DFT results

Compound & System & Method & Remark & Result \\
\hline
adlayer of RuCp on Ru(0001) & A = 1.59 nm² & RPBE//rev-vdW-DF2 & not checked against measurements & E_f per adsorbate at 4.4 nm⁻² (average, referenced to Ru(s), CH₄(g) and H₂(g)) 7.04 eV \\
atomic nitrogen adsorbed as a layer on W(110) & A = 1.14 nm² & r2SCAN+rVV10//rev-vdW-DF2 & the surface itself rearranges; a forced packing, past saturation & ΔE_f per adsorbate at 16.7 nm^-2 vs. N₂(g), mean -1.04 eV \\
adsorbed atomic cobalt on Co/Si-terminated CoSi₂(110) & A = 1.21 nm² & rev-vdW-DF2 & not checked against measurements; lies above a mixture of thinner and denser layers in rev-vdW-DF2 & average formation energy per adsorbed species at 7.4 per square nanometre, referred to solid cobalt -0.29 eV; average formation energy per adsorbed species at 12.4 per square nanometre, referred to solid cobalt 0.14 eV \\
Cu(111) slab with an OH adsorbate layer & A = 0.9 nm² & rev-vdW-DF2 & at best metastable in rev-vdW-DF2 & mean energy of formation per adsorbate from H₂O(g) and H₂(g) at 11.1 per nm² 0.09 eV \\